Calculated properties

When the gas-phase reaction PBr3 + NH3 → PBr2(NH2) + HBr is calculated with r2SCAN-D4//PBE0-D3(BJ) (remark: not checked against measurements; the barrier from the reactants' complex may be much higher), the activation enthalpy at 298 K (one step, from separated reactants) is 17.5 kJ/mol. We ran RPBE//PBE0-D3(BJ) on the gas-phase reaction CH3CH(CH3)NHCCH → CH3CHCH2 + CHCNH2 (remark: the same calculation in ωB97M-V missed its lab check on main-group barriers) and found that its activation enthalpy at 298 K (one step) is 225.9 kJ/mol. We ran ωB97M-V//PBE0-D3(BJ) on the gas-phase reaction Ir(acac)(CO)2 + H2 → IrH(CO)2 + Hacac (acac: acetylacetonato) (remark: not checked against measurements; the saddle lies below the separated products; oxidative addition wasn't searched) and found that its activation enthalpy at 298 K (one step, from separated reactants) is 129.6 kJ/mol, its Gibbs energy of activation at 298 K and 1 bar (one step, from separated reactants) is 159 kJ/mol, its Gibbs energy of activation at 500 K and 1 bar (one step, from separated reactants) is 181 kJ/mol and its Gibbs energy of activation at 700 K and 1 bar (one step, from separated reactants) is 203 kJ/mol. When the gas-phase reaction Bi(NiPr2)3 → BiH(NiPr2)2 + iPrN=CMe2 is calculated with ωB97M(2)//PBE0-D3(BJ) (remark: not checked against measurements), the activation enthalpy at 298 K (one step) is 180.4 kJ/mol. When the exchange reaction MoF₆(g) + Al(C₂H₅)₃(g) → Mo(C₂H₅)F₅(g) + Al(C₂H₅)₂F(g) is calculated with ωB97M-V//ωB97X-D3(BJ) (remark: not checked against measurements), the activation enthalpy at 298 K (from separated reactants, singlet path) is 5.6 kJ/mol. When the gas-phase reaction RuCp2 + SiH(NH2)3 → RuHCp + Si(NH2)3(cyclo[CHCHCHCHCH]) (second reactant: a molecular model of a hydride on nitride; surface modeled: silicon nitride) is calculated with PW6B95-D3(BJ)//ωB97X-D3(BJ) (remark: not checked against measurements; the saddle lies below the separated products; another of the model's groups binds in the highest saddle, which may lie too low), the activation enthalpy at 298 K (from separated reactants, singlet path) is 212.6 kJ/mol. When the gas-phase reaction MoOF4 + cyclo[NHSiH2NHSiH2] → MoO(cyclo[NSiH2NHSiH2])F3 + HF (second reactant: a molecular model of a silazane ring of two Si; surface modeled: silicon nitride) is calculated with ωB97M-V//ωB97X-D3(BJ) (ωB97X-V for some structures) (remark: not checked against measurements; the saddle lies below the separated products; a structure keeps a stray imaginary mode), the activation enthalpy at 298 K (from separated reactants, singlet path) is 15.3 kJ/mol. We ran ωB97M-V//PBE0-D3(BJ) on the gas-phase reaction Ti(C5Me5)(OtBu)3 → Ti(C5Me5)(OH)(OtBu)2 + Me2C=CH2 (remark: not checked against measurements) and found that its activation enthalpy at 298 K (one step) is 230.6 kJ/mol, its Gibbs energy of activation at 298 K and 1 bar (one step) is 230 kJ/mol, its Gibbs energy of activation at 500 K and 1 bar (one step) is 229 kJ/mol and its Gibbs energy of activation at 700 K and 1 bar (one step) is 228 kJ/mol. When the gas-phase reaction SiH2I2 + NH3 → SiH2I(NH2) + HI is calculated with ωB97M-V//PBE0-D3(BJ) (remark: not checked against measurements; the barrier from the reactants' complex may be much higher), the activation enthalpy at 298 K (one step, from separated reactants) is 17.2 kJ/mol, the Gibbs energy of activation at 298 K and 1 bar (one step, from separated reactants) is 60 kJ/mol, the Gibbs energy of activation at 500 K and 1 bar (one step, from separated reactants) is 90 kJ/mol and the Gibbs energy of activation at 700 K and 1 bar (one step, from separated reactants) is 120 kJ/mol. We ran PBE0-D3(BJ) on the gas-phase reaction AsH2(OtBu) → AsH2(OH) + Me2C=CH2 (remark: not checked against measurements) and found that its activation enthalpy at 298 K (one step) is 220.5 kJ/mol and its activation entropy at 298 K and 1 bar (one step) is 18 J/(mol K). When the gas-phase reaction BiH2(OSiMe3) → BiH + SiMe3(OH) is calculated with PBE0-D3(BJ) (remark: not checked against measurements; the products need a change of spin), the activation enthalpy at 298 K (one step) is 151.4 kJ/mol and the activation entropy at 298 K and 1 bar (one step) is -2 J/(mol K). We ran ωB97M-V//PBE0-D3(BJ) on the gas-phase reaction Te(iPr)2 + H2O → Te(iPr)(OH) + C3H8 (remark: not checked against measurements; the barrier from the reactants' complex may be much higher) and found that its activation enthalpy at 298 K (one step, from separated reactants) is 244.3 kJ/mol, its Gibbs energy of activation at 298 K and 1 bar (one step, from separated reactants) is 287 kJ/mol, its Gibbs energy of activation at 500 K and 1 bar (one step, from separated reactants) is 317 kJ/mol and its Gibbs energy of activation at 700 K and 1 bar (one step, from separated reactants) is 346 kJ/mol. When the gas-phase reaction AuMe3(PMe3) + HF → AuMe2F(PMe3) + CH4 is calculated with CCSD(T)//PBE0-D3(BJ) (remark: not checked against measurements; the barrier from the reactants' complex may be much higher), the activation enthalpy at 298 K (one step, from separated reactants) is 72.4 kJ/mol. When the exchange reaction CuCl(g) + SiH(CH₃)₃(g) → CuH(g) + SiCl(CH₃)₃(g) is calculated with ωB97M-V//ωB97X-D3(BJ) (remark: not checked against measurements; the saddle lies below the separated products), the activation enthalpy at 298 K (from separated reactants, singlet path) is -3.0 kJ/mol. We ran PBE0-D3(BJ)//ωB97X-D3(BJ) on the MoO₂Cl + HCl abstraction channel of the gas-phase H + MoO₂Cl₂ reaction (remark: the same calculation in ωB97M-V missed its lab check on activation energies; a lower saddle may exist) and found that its activation enthalpy at 298 K (from separated reactants, doublet path) is 5.3 kJ/mol. When the gas-phase reaction Mo(OEt)6 → MoH(OEt)5 + MeCHO is calculated with PBE0-D3(BJ) (remark: not checked against measurements), the activation enthalpy at 298 K (one step) is 183.2 kJ/mol and the activation entropy at 298 K and 1 bar (one step) is -2 J/(mol K). We ran ωB97M-V//ωB97X-D3(BJ) on the gas-phase oxidative addition W(CO)5 + NH3 → WH(NH2)(CO)5 (remark: this method missed its lab check on activation energies) and found that its activation enthalpy at 298 K (from separated reactants, singlet path) is 75.4 kJ/mol. When the exchange reaction MoF₆(g) + Zn(C₂H₅)₂(g) → Mo(C₂H₅)F₅(g) + Zn(C₂H₅)F(g) is calculated with PW6B95-D3(BJ)//ωB97X-D3(BJ) (remark: not checked against measurements), the activation enthalpy at 298 K (from separated reactants, singlet path) is 20.4 kJ/mol. We ran ωB97M(2)//PBE0-D3(BJ) on the gas-phase reaction Al(dmap)(CH3)2 → Al(CH3N(CH3)CH2CH(CH2)O)(CH3) + CH4 (dmap: 1-dimethylamino-2-propoxide) (remark: the same calculation in ωB97M-V missed its lab check on main-group barriers) and found that its activation enthalpy at 298 K (one step) is 282.9 kJ/mol. We ran r2SCAN-D4//PBE0-D3(BJ) on the gas-phase reaction Ru(thd)2(CO)2 + NH3 → Ru(NH2)(thd)(CO)2 + Hthd (thd: 2,2,6,6-tetramethyl-3,5-heptanedionato) (remark: not checked against measurements; the saddle lies below the separated products; the barrier from the reactants' complex may be much higher) and found that its activation enthalpy at 298 K (one step, from separated reactants) is 138.7 kJ/mol. When the gas-phase reaction Ta((CH3)3CN)(N(CH3)2)3 → TaH((CH3)3CN)(N(CH3)2)2 + CH3NCH2 is calculated with r2SCAN-D4//PBE0-D3(BJ) (remark: the same calculation in ωB97M-V missed its lab check on main-group barriers; the saddle lies below the separated products), the activation enthalpy at 298 K (one step) is 182.3 kJ/mol. We ran ωB97M-V//PBE0-D3(BJ) on the gas-phase reaction MoOCl3 + SiH4 → Mo(O)HCl2 + SiH3Cl (remark: not checked against measurements) and found that its activation enthalpy at 298 K (one step, from separated reactants) is 50.2 kJ/mol, its Gibbs energy of activation at 298 K and 1 bar (one step, from separated reactants) is 96 kJ/mol, its Gibbs energy of activation at 500 K and 1 bar (one step, from separated reactants) is 127 kJ/mol and its Gibbs energy of activation at 700 K and 1 bar (one step, from separated reactants) is 158 kJ/mol. We ran CCSD(T)//PBE0-D3(BJ) on the gas-phase reaction cod → cyclo[CH2CHCHCH2CHCHCHCH] + H2 (cod: 1,5-cyclooctadiene) (remark: the same calculation in ωB97M-V missed its lab check on main-group barriers) and found that its activation enthalpy at 298 K (one step) is 278.7 kJ/mol. We ran r2SCAN-D4//PBE0-D3(BJ) on the gas-phase reaction ZnCl(NEtMe) → ZnHCl + MeN=CHMe (remark: not checked against measurements) and found that its activation enthalpy at 298 K (one step) is 160.4 kJ/mol. When the gas-phase reaction Ti(iBu)(NMe2)3 → TiH(NMe2)3 + Me2C=CH2 is calculated with r2SCAN-D4//PBE0-D3(BJ) (remark: not checked against measurements), the activation enthalpy at 298 K (one step) is 131.4 kJ/mol. We ran CCSD(T)//PBE0-D3(BJ) on the gas-phase reaction SiH3F → SiHF + H2 (remark: the same calculation in ωB97M-V missed its lab check on main-group barriers) and found that its activation enthalpy at 298 K (one step) is 279.8 kJ/mol. When the gas-phase reaction AlMe2(NEt2) → AlMe2(NHEt) + C2H4 is calculated with PBE0-D3(BJ) (remark: not checked against measurements), the activation enthalpy at 298 K (one step) is 280.2 kJ/mol and the activation entropy at 298 K and 1 bar (one step) is 3 J/(mol K). When the gas-phase oxidative addition Ir(MeCp) + CH3OH → IrH(CH3O)(MeCp) is calculated with PBE0-D3(BJ)//ωB97X-D3(BJ) (remark: the same calculation in ωB97M-V missed its lab check on activation energies; strong spin-orbit coupling is left out), the activation enthalpy at 298 K (from separated reactants, singlet path) is -70.5 kJ/mol. We ran ωB97M(2)//PBE0-D3(BJ) on the gas-phase reaction InMe2(dmp) + NH3 → InMe2(NH2) + NMe2Pr (dmp: 3-dimethylaminopropyl) (remark: not checked against measurements; the barrier from the reactants' complex may be much higher) and found that its activation enthalpy at 298 K (one step, from separated reactants) is 115.6 kJ/mol. We ran CCSD(T)//PBE0-D3(BJ) on the gas-phase reaction ScMe3 + NH3 → ScMe2(NH2) + CH4 (remark: not checked against measurements; the reactants first form a complex; the barrier from the reactants' complex may be much higher) and found that its activation enthalpy at 298 K (one step, from separated reactants) is -68.9 kJ/mol. We ran r2SCAN-D4//PBE0-D3(BJ) on the gas-phase reaction Ni(EtCp)2 + HF → Ni(EtCp)F + EtCpH (remark: not checked against measurements; the saddle lies below the separated products; the barrier from the reactants' complex may be much higher) and found that its activation enthalpy at 298 K (one step, from separated reactants) is 35.5 kJ/mol. We ran PBE0-D3(BJ)//ωB97X-D3(BJ) on the gas-phase reaction Al(CH3)3 + SiF(OH)(OSiH3)2 → Al(OSiF(OSiH3)2)(CH3)2 + CH4 (second reactant: a molecular model of a silanol beside a fluoride; surface modeled: silica) (remark: not checked against measurements) and found that its activation enthalpy at 298 K (from separated reactants, singlet path) is -37.5 kJ/mol.